Computed values

At the PBEsol level, Au8Li (I4/mmm) shows a K0 of 155 GPa.

At the SevenNet-0 (machine-learned potential) level, CsGaCl3 (Pm-3m) (starting from the P1 structure) shows a K0 of 27 GPa.

According to MACE-MPA-0 (machine-learned potential), LaPt2Zn2 (I4/mmm) has a K0 of 93 GPa.

According to PET-OMat-S (machine-learned potential), ordered In0.8Al0.2P0.2Sb0.8 (R3m) has a K0 of 41 GPa.

At the PET-OMat-S (machine-learned potential) level, SrCoGaO6 (P-31m) shows a K0 of 85 GPa.

According to PBEsol, Ta3Hg (Pm-3n) has a K0 of 197 GPa.

According to PBEsol, ScPtCuAl (F-43m) has a K0 of 146 GPa.

At the PET-OMat-S (machine-learned potential) level, V2CoSn (Immm) shows a K0 of 160 GPa.